DFT results

r2SCAN run on monoclinic Lu₂Zr₂O₇ (C2/m, No. 12), (021) facet finished: specific surface energy = 1.22 J m-2
r2SCAN run on cubic Ag₂CdO₄ (Fd3̄m, No. 227) finished: shear modulus G = 23 GPa, Young's modulus of elasticity = 65 GPa
r2SCAN run on orthorhombic ThRu₂Ga₂ (Fddd, No. 70), (101) facet finished: specific surface energy = 1.33 J m-2
r²SCAN+rVV10 run on Ge4SiS6 (Cc) finished: density ρ = 3.26 g/cm^3, E_hull (compound itself excluded from the hull) = 123 meV/atom, energy of cohesion = 3.89 eV atom⁻¹
r2SCAN run on trigonal ZnTa₂₇WSi₈N₄₀ (P3m1, No. 156) finished: volume per atom = 11.0 Å^3/atom
PBEsol run on orthorhombic LaNb₃O₉ (Pna2₁, No. 33) finished: density ρ = 5.16 g/cm^3, E_hull (compound itself excluded from the hull) = 24 meV/atom
rev-vdW-DF2 run on orthorhombic Ni₄AgBi₅ (Cmcm, No. 63) finished: formation energy = 0.01 eV atom⁻¹
a search for surface states (r²SCAN) run on SrSi4O9 (Ama2) finished: theoretical extent of occupied surface states into the band gap = 0.26 eV
r2SCAN run on Tl2TiF6 (P63mc) finished: shear modulus G = 9 GPa, Young's modulus of elasticity = 25 GPa
r2SCAN run on monoclinic Zn₂Ti₅O₁₂ (C2/m, No. 12) finished: net spin moment = 0.00 μ_B/atom
r²SCAN+rVV10 run on tetragonal Na₂Y₂Hg₃ (I4/mmm, No. 139) finished: density ρ = 7.51 g/cm^3, E_hull (compound itself excluded from the hull) = 28 meV/atom, energy of cohesion = 2.28 eV atom⁻¹, DOS at EF = 0.61 per eV per atom
r2SCAN run on triclinic Lu₂₀Pa₃HfZrAl₁₅C₃₂ (P1, No. 1), (001) facet finished: ΔE_ads of undissociated CH₄ at the r²SCAN level = -0.29 eV
r2SCAN run on tetragonal MnU₂N₄ (I4/mmm, No. 139) finished: theoretical energy gap = 0.00 eV
r2SCAN run on orthorhombic TiSiS (Pnma, No. 62) finished: volume per atom = 15.1 Å^3/atom
r²SCAN+rVV10 run on monoclinic Pb₅Ti₄O₁₃ (C2, No. 5) finished: net spin moment = 0.00 μ_B/atom
r²SCAN+rVV10 run on tetragonal Sb₂SiSe₄ (P4₂/m, No. 84) finished: volume per atom = 35.6 Å^3/atom
r2SCAN run on hexagonal Ta₄Fe₂Al (P6/mmm, No. 191) finished: theoretical energy gap = 0.00 eV
r2SCAN run on tetragonal Mg₉Ni₄Cu₅Sb₉ (I4̄m2, No. 119), (110) facet finished: ΔE_ads of undissociated H₂ at the r²SCAN level = -0.23 eV
PBEsol run on hexagonal Hf₃GeB₄ (P6̄m2, No. 187), (101̄2) facet finished: specific surface energy = 2.80 J m-2
r2SCAN run on Ba3(AsO4)2 (R-3m) finished: hole self-trapping energy = 0.98 eV, depth of the hole polaron level = 2.79 eV, O-centered hole polaron level depth = 2.79 eV
r2SCAN run on hexagonal Zr₃₅Te (P6̄m2, No. 187) finished: volume per atom = 23.4 Å^3/atom
r²SCAN+rVV10 run on tetragonal SrCu₂SiS₄ (I4̄2m, No. 121), (001) facet finished: E_vac − E_VBM = 5.30 eV
r2SCAN run on orthorhombic Ni₄Pd₅ (Immm, No. 71) finished: shear modulus G = 67 GPa, Young's modulus of elasticity = 179 GPa
r2SCAN run on La3Y2Ga3O12 (Ia-3d) finished: bulk modulus B0 = 141 GPa